Calculated properties

| formula | symmetry | case | method | remark | surface energy γ [J/m2] |
|---|---|---|---|---|---|
| Rh5Pd | P4/mmm | (110)-oriented surface, t_film = 7.6 Å | HSE12s | doubtful: it includes the strain energy of another functional's geometry | 2.55 |
| Co2GaGe2 | P-3m1 | (0001)-oriented surface, t_film = 4.7 Å | r2SCAN | - | 1.05 |